Computed values

| Crystal | Space group | Functional | Result |
|---|---|---|---|
| orthorhombic YClF2 | Cmcm, #63 | DFT-r2SCAN | ρ_calc 4.28 g/cc |
| tetragonal Na2MnP | P4/nmm, #129 | DFT-r2SCAN | ρ_calc 2.40 g/cc; formation energy with respect to competing phases 42 meV atom⁻¹; cohesive energy per atom 2.68 eV/atom; density of states at the Fermi level 0.16 per eV per atom |